DFT results

* Ni<sub>5</sub>Mo<sub>2</sub>TeO<sub>14</sub> (R3, No. 146), (0001) surface plane: HSE06, as a correction to r2SCAN+U+rVV10 HSE06 ionisation potential (IP) 9.08 eV, HSE06 electron affinity of the most stable surface 5.48 eV
* Cs<sub>6</sub>As<sub>2</sub>Se<sub>7</sub> (P2<sub>1</sub>/m, No. 11), (010) surface plane: HSE06, as a correction to r2SCAN+rVV10 HSE06 ionisation potential (IP) 3.59 eV, HSE06 electron affinity of the most stable surface 1.70 eV